{"formula": "the gas-phase dissociative ionization e⁻ + IrI(CO)3 → Ir(CO)3 + I⁺ + 2 e⁻", "xc": "B2GP-PLYP-D3(BJ)//ωB97X-D3(BJ)", "remark": "not checked against measurements; includes a large, rough spin-orbit shift", "thermochemical threshold energy at 0 K [eV]": 13.36}